Computed values

Within rVV10, Al_Sn (next to 5 Se and 1 Te) in Sn2Se3Te in Pm (1 in 8) (remark: doubtful: it relaxed to a cell whose proportions differ from the given one's by over 8%) is found to have a DOS within ~0.4 eV of EF of 0.508 states/eV per atom.

Within r2SCAN+D3(BJ)-ATM, Ca_Mg (site 3 of 3) in Mg5In in C2/m (1 in 45) (remark: doubtful) is found to have a DOS within ~0.4 eV of EF of 0.369 states/eV per atom.

Within optB88-vdW, HfZnGa2 in P4/mmm is found to have a DOS within ~0.4 eV of EF of 0.281 states/eV per atom.

O_i[0] in AlB2-type HfB2 (24-atom cell) was studied in DFT-PBEsol, where its DOS within ~0.4 eV of EF equals 0.150 states/eV per atom.

TiPtNiZn in I-4m2 was studied in DFT-HSE06 (remark: doubtful: the average over energy may be far from the value at the Fermi level itself, and can even change the other way), where its DOS within ~0.4 eV of EF equals 0.231 states/eV per atom.

Mo4As5P in Cm was studied in DFT (LDA), where its DOS within ~0.4 eV of EF equals 0.445 states/eV per atom.

Within HISS, Pt_Ga[0] (4-fold site) in La2Pt4Ga3Al in P-4m2 (30-atom cell) is found to have a DOS within ~0.4 eV of EF of 0.495 states/eV per atom.

Within r2SCAN+D3(BJ), a neutral Ca vacancy in CaZn4Ge3 in P4/mmm (32-atom cell) is found to have a DOS within ~0.4 eV of EF of 0.195 states/eV per atom.

ZrPd4Al3 in R-3m was studied in TM, where its DOS within ~0.4 eV of EF equals 0.550 states/eV per atom.

Within r2SCAN+rVV10, Pb_Al in Sr6Zn5Al in P2/m (1 in 4) is found to have a DOS within ~0.4 eV of EF of 0.639 states/eV per atom.

TaNbMo10 in C2/m was studied in DFT-PBEsol, where its DOS within ~0.4 eV of EF equals 0.559 states/eV per atom, its GH equals 121.9 GPa, its Young's modulus (Voigt–Reuss–Hill average) equals 317.4 GPa, its frequency of the highest optical mode at Γ in the computed cell equals 255.9 1/cm, its mixing energy relative to TaMo5 and NbMo5 in the P-3m1 structure equals -0.107 meV per atom and its Poisson's ratio (Hill) equals 0.302.

Within r2SCAN+D3(BJ)-ATM, V_Sr[0] in Sr2Rh3Pt in R-3m (24-atom cell) is found to have a DOS within ~0.4 eV of EF of 0.999 states/eV per atom.